Calculated properties

## SiH3 adsorbed on Si-terminated MnP-type RhSi(011) (axes b < a < c) precovered with 12.6 Si per nm², 1.58 nm² cell
rev-vdW-DF2 results
remark: the search may have missed a lower arrangement of the layer
d_min(Si_ads-Si_surf): 2.36 Å
longest Si–H bond in the adsorbed species: 1.50 Å

## SiHCl2 adsorbed on Si-terminated tetragonal WSi2(112) precovered with 8.0 Cl per nm², 1.24 nm² cell
rev-vdW-DF2 results
remark: the surface itself rearranges; the layer rearranges into a lower form than its reference; the layer has a lower arrangement that the search missed; may include a further rebuilding of the surface
d_min(Si_ads-Si_surf): 2.42 Å
longest Cl–Si bond in the adsorbed species: 2.08 Å
intra-adsorbate Si–H bond length: 1.48 Å

## SiH3SiHSiH3 on Si-terminated TaSi2(10-12) with 15.7 F atoms per nm² preadsorbed, 1.53 nm² cell
rev-vdW-DF2 results
remark: the surface itself rearranges; the layer rearranges into a lower form than its reference; the search may have missed a lower arrangement of the layer; may include a further rebuilding of the surface
d_min(Si_ads-Si_surf): 2.37 Å
longest Si–H bond in the adsorbed species: 1.50 Å
adsorbate Si–Si bond length: 2.36 Å

## SiH2CH3 adsorbed on Si-terminated PtSi(011) (axes b < a < c) precovered with 3.8 CH2CHCH2 per nm², 1.58 nm² cell
rev-vdW-DF2 results
d_min(Si_ads-Si_surf): 2.37 Å
intra-adsorbate C–H bond length: 1.10 Å
intra-adsorbate C–Si bond length: 1.89 Å
intra-adsorbate Si–H bond length: 1.50 Å

## SiClF adsorbed on Si-terminated ZrSi2(021) (axes c < a < b)
rev-vdW-DF2 results
d_min(Si_ads-Si_surf): 2.39 Å
shortest Si–Zr bond length between adsorbate and surface: 3.33 Å
intra-adsorbate F–Si bond length: 1.62 Å
intra-adsorbate Si–Cl bond length: 2.09 Å

## SiH3SiH2 on Si-precovered (13.7 nm⁻²), Si-terminated NbSi2(10-12), 1.53 nm² cell
rev-vdW-DF2 results
remark: the layer has a lower arrangement that the search missed
d_min(Si_ads-Si_surf): 2.35 Å
longest Si–H bond in the adsorbed species: 1.50 Å
adsorbate Si–Si bond length: 2.35 Å

## SiH3SiH2SiH2 adsorbed on Si-terminated C54-TiSi2(111) precovered with 15.4 F per nm², 1.36 nm² cell
rev-vdW-DF2 results
remark: the surface itself rearranges; the layer rearranges into a lower form than its reference; the layer has a lower arrangement that the search missed; may include a further rebuilding of the surface
d_min(Si_ads-Si_surf): 2.39 Å
longest Si–H bond in the adsorbed species: 1.50 Å
adsorbate Si–Si bond length: 2.35 Å